Calculated properties

InCdGaF6 [P312] was studied in PET-MAD-S 1.6 (machine-learned potential), where its polycrystalline shear modulus in the Voigt-Reuss-Hill approximation equals 9.01 GPa, its Hill-averaged Young's modulus equals 24.95 GPa, its C11 equals 71.63 GPa, its C12 equals 53.60 GPa, its C13 equals 24.90 GPa and its C33 equals 30.94 GPa.
Li4Sr4As3P [No. 6] (at 1 GPa) was studied in HSE06, where its theoretical energy band gap equals 1.7 eV.
Within PBEsol, HfTi2C4 [No. 71] is found to have a bulk modulus B of 266 GPa.
Within HSE06, Zr2TiV6Mn3 [Immm] (-0.5% uniaxial strain along [001]) is found to have a theoretical energy band gap of 0.0 eV.
Within evGW0@r2SCAN, C2F4 [P21/c] (at 6 GPa) is found to have a theoretical direct gap Eg,dir of 9.688 eV.
Within r2SCAN, Si4CSn3 [No. 25] is found to have a unit cell dimension a of 3.933 angstrom, a cell length b of 7.988 angstrom, a c-axis length of 5.590 angstrom, a theoretical density of 4.543 g cm⁻³, a mean NN distance of 2.258 angstrom and a minimum distance from Si to its nearest neighbors of 1.922 angstrom.
Within TASK, B2PAs [No. 122] (+0.8% uniaxial strain along [001]) is found to have a hole conductivity effective mass (directional harmonic mean) of 0.222 m_e.
AsNO2F6 [No. 12] (at 1 GPa) was studied in vdW-DF-cx, where its volume equals 12 Å³/atom.
Within HSE06, BaAg2GeSe4 [No. 121] (on the lattice of BaAg2SiSe4) is found to have a mean NN distance of 2.558 angstrom and a mean distance between the germanium site and the 4 closest atoms of 2.346 angstrom.
MgHfPtZn [No. 131] (+1.2% biaxial strain in the (001) plane) was studied in HSE06, where its volume equals 17 Å³/atom.
Within HSE06, Cs2AgBr7 [No. 139] is found to have an electron effective mass m* of 0.38 m_e.
MgIr2Sn2 [No. 164] was studied in r2SCAN, where its unit cell dimension a equals 4.472 angstrom, its c-axis length equals 5.428 angstrom, its theoretical density equals 11.41 g cm⁻³, its mean NN distance equals 2.688 angstrom and its closest interatomic contact involving iridium equals 2.673 angstrom.